DFT results

We ran DFT (r2SCAN) on CaNi2Zn3 [P6/mmm] and found that its average volume per atom is 15.4 Å3/atom.
When BaB<sub>2</sub>C<sub>6</sub> [Cm] is calculated with DFT (r2SCAN), the ΔE<sub>f</sub> is -0.25 eV/atom.
When Ba2AsBr [R-3m] is calculated with hybrid DFT (HSE06), the computed bandgap energy is 1.74 eV.
When YbAgPb [P-62m] is calculated with DFT (r2SCAN), the computed bandgap energy is 0.00 eV.